{"formula": "rhombohedral Ga3Al2AsSb4", "sg": "#160", "case": "-2.4% strain applied along the [0001] axis", "xc": "r²SCAN", "mean transverse strain [%]": 0.516}